Simulation summary

Calculations on the L10 FeNi (110) surface (P4/mmm) (5.2 Å thick film) with PBEsol yield an average distance from each atom to its closest neighbor of 2.439 angstrom, a film thickness t from the outermost nuclear positions of 3.458 angstrom and a separation of the closest pair of atoms of 2.427 angstrom.

Calculations on an atomically thin sheet of ordered WSe0.5Te1.5 (Pm) (number of layers: 1) with vdW-DF-cx (remark: doubtful: it includes the strain energy of another functional's geometry) yield an E_form of -0.07 eV/atom.

Calculations on Sn_{Nb} (site 2 of 2) in ordered Ta0.25Nb0.75N (P-6m2) (1-in-12 replacement) with PBE (remark: doubtful) yield a DOS within ~0.4 eV of EF of 0.150 states/eV per atom.

Calculations on ordered Mg0.5Zn0.5SiO3 (R3) with PBE yield a bulk modulus B of 184 GPa.

Calculations on the (001) surface of NiB (Cmcm) (10.4 Å film) with LDA (remark: doubtful: it includes the strain energy of another functional's geometry) yield a surface energy of 3.00 J/m².

With PBEsol, we obtain for a neutral Ti vacancy in HfTiO4 (I-4m2) (30-atom cell) an average displacement of first-nearest-neighbor atoms away from the defect site of 0.175 angstrom and a largest atomic shift in the host crystal of 0.828 angstrom.

Calculations on neutral V_{In} in rock-salt indium mononitride (Fm-3m) (nitrogen-rich, 32 atoms/cell) with PET-OMAD-S (machine-learned potential) yield a formation energy E_f of 4.07 eV.

Calculations on Mo_{Ta} in ordered LiTa0.5Nb0.5O3 (R3) (1-in-4 replacement) with PBEsol yield a substitution energy E_sub of 3.85 eV.